L21 Co2MnSn was studied in r2SCAN, where its largest atomic moment equals 3.41 μB, its magnetisation equals 1.15 T, its size of the spin polarisation at Fermi level equals 29 % and its lead of parallel spins over the best other order equals 100 meV per magnetic atom. As measured, it has an ordered moment of 3.6 μB (L2_1, for Mn). As measured, Co2MnSn (Fm-3m) has a saturation magnetisation of 0.993 T (298 K, effective magnetisation, includes small anisotropy contribution; 100 nm film, ferromagnetic resonance).

Within r²SCAN+rVV10, the (010) surface of indium(I) tetrafluoroborate (InBF4) [Pnma] is found to have a surface energy of 0.19 J/m².

Within LDA, the melilite-type Y2Be2SiO7(100) surface is found to have an ionization energy of 6.08 eV.

Within r2SCAN, interstitial H in LaMgSn2 [I-42m] is found to have a binding energy of one added H atom of -0.27 eV, a volume that one added H atom takes up of 4.3 Å³ and a change of the cell's net moment with one H atom added of 0.00 μB.

Within r²SCAN+rVV10, Nb2Te3 [C2/m] (no spin) is found to have a volume of 24.8 Å³ per atom.

copper(II) selenide (CuSe) [Cmcm] was studied in PBEsol, where its shear modulus equals 21 GPa and its Young's modulus equals 58 GPa.

Within r2SCAN, chalcopyrite silver gallium sulfide is found to have a binding energy of a hydrogen-like donor of 32.2 meV, an orbital radius of a hydrogen-like donor of 24.7 Å and a static permittivity that screens a point charge of 9.0.

the MgAl2SiN4(102) surface [I-42m] was studied in r²SCAN+rVV10, where its ionization energy equals 5.21 eV.